{"compound": "low-density non-crystalline InGaZnO4 (mass density 4.75 g/cm³)", "system": "Ga atom (bonded to 4 O; 3.41 Å from the defect) at an O vacancy (charge +2; the missing O was bonded to 1 In, 1 Ga and 1 Zn; nearest metals In at 2.4 Å, Zn at 2.5 Å, Ga at 3.0 Å, Ga at 3.4 Å and Zn at 3.8 Å)", "method": "DFT (r2SCAN)", "remark": "such values missed their lab check; a learned potential made the glass; includes a lasting rearrangement of the glass", "C_Q(⁷¹Ga) [MHz]": 27.9, "asymmetry parameter of the nuclear quadrupole interaction": 0.34}
{"compound": "Ga2O3 in the amorphous phase", "system": "Ga atom (bonded to 5 O; 3.85 Å from the defect) at an O vacancy (charge 0; the missing O was bonded to 3 Ga; nearest metals Ga at 1.7 Å, Ga at 1.9 Å, Ga at 3.1 Å, Ga at 3.2 Å and Ga at 3.7 Å)", "method": "HSE06 on r²SCAN geometries", "remark": "such values missed their lab check; a learned potential made the glass; includes a lasting rearrangement of the glass", "C_Q(⁷¹Ga) [MHz]": 9.4}
{"compound": "amorphous InGaZnO_x (In/Ga/Zn molar ratio 3/2/1)", "system": "Ga atom (bonded to 4 O at 1.78 to 1.91 Å), undefected host, quenched structure no. 2", "method": "r²SCAN with semicore states", "remark": "such values missed their lab check; a learned potential made the glass", "C_Q(⁷¹Ga) [MHz]": -26.9}
{"compound": "amorphous oxide of Ga and Zn in the atomic ratio 1:2", "system": "Ga atom (bonded to 4 O; 3.51 Å from the defect) at interstitial H (charge -1; as H on metal; nearest metals Zn at 1.6 Å, Zn at 1.7 Å, Zn at 2.9 Å, Ga at 3.0 Å and Zn at 3.2 Å)", "method": "LAK on r²SCAN geometries", "remark": "such values missed their lab check; a learned potential made the glass; usually not the lowest form at this charge", "C_Q(⁷¹Ga) [MHz]": 16.8}
{"compound": "amorphous InGaZnO_x (In/Ga/Zn molar ratio 2/2/1)", "system": "Ga atom (bonded to 4 O; 2.65 Å from the defect) at interstitial H (charge -1; as H on metal; nearest metals In at 1.9 Å, In at 2.0 Å, Ga at 2.6 Å, Ga at 3.1 Å and In at 3.1 Å)", "method": "HSE06 on r²SCAN geometries", "remark": "such values missed their lab check; a learned potential made the glass; usually not the lowest form at this charge", "C_Q(⁷¹Ga) [MHz]": -17.3}
{"compound": "amorphous oxide of In and Ga in the atomic ratio 1:2", "system": "Ga atom (bonded to 5 O; to 4 O without the defect; 3.21 Å from the defect) at an O vacancy (charge 0; the missing O was bonded to 1 In and 2 Ga; nearest metals Ga at 1.6 Å, Ga at 1.8 Å, In at 2.2 Å, Ga at 3.2 Å and Ga at 3.5 Å)", "method": "HSE06 on r²SCAN geometries", "remark": "such values missed their lab check; a learned potential made the glass", "C_Q(⁷¹Ga) [MHz]": 16.9}
{"compound": "amorphous oxide of In and Ga in the atomic ratio 1:1", "system": "Ga atom (bonded to 6 O; 3.30 Å from the defect) at an O vacancy holding two H (charge +2; as one H on metal and a hydroxyl; the missing O was bonded to 1 In and 2 Ga; nearest metals Ga at 1.6 Å, In at 2.1 Å, Ga at 2.7 Å, Ga at 3.0 Å and In at 3.2 Å)", "method": "HSE06 on r²SCAN geometries", "remark": "such values missed their lab check; a learned potential made the glass", "C_Q(⁷¹Ga) [MHz]": -13.9}
{"compound": "amorphous InGaZnO_x (In/Ga/Zn molar ratio 1/2/1)", "system": "Ga atom (bonded to 4 O; 2.65 Å from the defect) at interstitial H (charge -1; as H on metal; nearest metals Ga at 1.5 Å, Ga at 2.7 Å, In at 2.8 Å, Ga at 3.0 Å and Ga at 3.0 Å)", "method": "DFT (r2SCAN)", "remark": "such values missed their lab check; a learned potential made the glass; usually not the lowest form at this charge; includes a lasting rearrangement of the glass; the sign means little, as η is near 1", "C_Q(⁷¹Ga) [MHz]": -14.2, "asymmetry parameter of the nuclear quadrupole interaction": 0.93}
{"compound": "amorphous In-Ga-Zn oxide (In:Ga:Zn = 1:3:6)", "system": "Ga atom (bonded to 5 O at 1.82 to 2.05 Å), defect-free, quenched sample 4", "method": "LAK on r²SCAN geometries", "remark": "such values missed their lab check; a learned potential made the glass", "C_Q(⁷¹Ga) [MHz]": -16.7}
{"compound": "amorphous oxide of Ga and Zn in the atomic ratio 1:1", "system": "Ga atom (bonded to 4 O at 1.81 to 1.89 Å) (the higher in coupling of 2 such), undefected host, quenched structure no. 1", "method": "DFT (r2SCAN)", "remark": "such values missed their lab check; a learned potential made the glass", "C_Q(⁷¹Ga) [MHz]": 18.9, "asymmetry parameter of the nuclear quadrupole interaction": 0.45}
{"compound": "amorphous InGaZnO_x (In/Ga/Zn molar ratio 3/1/1)", "system": "Ga atom (bonded to 4 O at 1.81 to 1.95 Å), undefected host, quenched structure no. 4", "method": "r²SCAN with semicore states", "remark": "such values missed their lab check; a learned potential made the glass", "C_Q(⁷¹Ga) [MHz]": 36.6}
{"compound": "amorphous InGaZnO_x (In/Ga/Zn molar ratio 3/1/2)", "system": "Ga atom (neighbours O at 1.83, 1.84 and 1.85 Å; H at 1.60 Å; nearest metal Ga at 3.10 Å; 1.6 Å from the defect) at an O vacancy holding two H (charge +2; as one H on metal and a hydroxyl; the missing O was bonded to 2 In and 1 Ga; nearest metals Ga at 1.8 Å, In at 2.2 Å, In at 2.4 Å, Ga at 3.4 Å and Zn at 3.5 Å)", "method": "LAK on r²SCAN geometries", "remark": "such values missed their lab check; a learned potential made the glass", "C_Q(⁷¹Ga) [MHz]": 6.3, "asymmetry parameter of the nuclear quadrupole interaction": 0.65}